Calculated properties

According to r2SCAN+rVV10, FeSnAs (space group P-3m1) has an E_form of -0.1 eV per atom. At the r2SCAN meta-GGA level, Zn2MoTc2N6 (space group Cm) shows an E_form of -0.2 eV per atom. At the r2SCAN+U level, Ca2MnVO4 (space group P2/m) shows an E_form of -2.7 eV per atom. At the r2SCAN meta-GGA level, Ba2Ti2Te5 (space group P-1) shows an E_form of -1.3 eV per atom. At the r2SCAN+rVV10 level, SiB2O5 (space group C2221) (spin polarization neglected) shows an E_form of -2.7 eV per atom. At the r2SCAN+U+rVV10 level, V2MoO7 (space group P4mm) shows an E_form of -2.1 eV per atom. According to r2SCAN meta-GGA, BiPdIr2O6 (space group Cmmm) has an E_form of -0.9 eV per atom. According to r2SCAN+rVV10, PbTiO4 (space group P21212) has an E_form of -2.1 eV per atom. At the r2SCAN meta-GGA level, ScTi3N5 (space group C2/m) shows an E_form of -1.8 eV per atom. According to r2SCAN+U, Ti2O3 (space group Cc) has an E_form of -3.1 eV per atom. As measured, Ti2O3 (R-3c) has a formation enthalpy of -1516.5 kJ/mol. At the r2SCAN meta-GGA level, Zr3Tl2B4 (space group P-3m1) shows an E_form of -0.7 eV per atom. At the r2SCAN meta-GGA level, Ti2Ta5Mn (space group Pn-3m) shows an E_form of 0.0 eV per atom. At the r2SCAN+U level, CuVF4 (space group P1) shows an E_form of -2.5 eV per atom. According to r2SCAN meta-GGA, SrFe4C3 (space group P4/mmm) has an E_form of 0.2 eV per atom. According to r2SCAN+rVV10, MnTiTe2 (space group P-3m1) has an E_form of -0.4 eV per atom. According to r2SCAN meta-GGA, CuSi2 (space group C2/m) has an E_form of 0.0 eV per atom. According to r2SCAN meta-GGA, YGa3O6 (space group Pna21) has an E_form of -2.5 eV per atom. At the r2SCAN+U level, CoSc2ZrO6 (space group R3) shows an E_form of -3.3 eV per atom. According to r2SCAN meta-GGA, BaZrWN4 (space group Pna21) has an E_form of -1.2 eV per atom. At the r2SCAN meta-GGA level, BaZnPtTe3 (space group Pmn21) shows an E_form of -0.9 eV per atom. At the r2SCAN meta-GGA level, Y4GaN5 (space group P21/c) shows an E_form of -1.6 eV per atom. According to r2SCAN+rVV10, Ag5BiSeS3 (space group P4/mbm) has an E_form of -0.1 eV per atom. At the r2SCAN+U level, CoRuO3 (space group Pmn21) shows an E_form of -1.2 eV per atom. According to r2SCAN meta-GGA, rock-salt TiN (space group Fm-3m) (no spin) has an E_form of -1.9 eV per atom. When TiN (face-centred cubic, Fm-3m) is measured, the formation enthalpy is -80.5 kcal/mol. According to r2SCAN meta-GGA, TiMo6N2S6 (space group R-3) has an E_form of -0.6 eV per atom. According to r2SCAN meta-GGA, Ca2Zr4MnZnAs7 (space group R3m) has an E_form of -1.2 eV per atom. At the DFT (PBEsol) level, ordered W4.75Mo0.25Si (space group P4/mmm) shows an E_form of -0.1 eV per atom. According to HSEsol, NaLiLu2(NO3)8 (space group P1) has an E_form of -1.0 eV per atom. According to r2SCAN+U+rVV10, Co2HfSnO6 (space group P-3m1) has an E_form of -2.0 eV per atom. According to r2SCAN meta-GGA, Sr2B (space group C2/m) has an E_form of -0.1 eV per atom. At the r2SCAN meta-GGA level, WRe4C2N (space group P-6m2) shows an E_form of -0.1 eV per atom. According to r2SCAN meta-GGA, NaCa3Mn4Te8 (space group P-3m1) has an E_form of -1.1 eV per atom.